Within HSE06, ordered MgSe0.1S0.1Te0.8 (space group C222, No. 21) is found to have an E_mix (ref. Mg5STe4 and Mg5SeTe4, both I-4m2) of -0.152 meV/atom.